Q: What does HSE06 hybrid DFT give for InSnCrCl6 (P3) (+3% shear strain between [1-100] and [11-20]) (remark: doubtful)?
A: The electron band mass is 1.42 m_e.

Task: estimate the r2SCAN meta-GGA result for TaNb2W4Ru (R-3m).
Answer: elastic constant C33 426.6 GPa, elastic constant C44 122.6 GPa, ν (Hill average) 0.310, polycrystalline longitudinal sound velocity 5.224 km/s, isotropic aggregate VS 2.740 km/s and Debye characteristic temperature from elastic data 359.6 K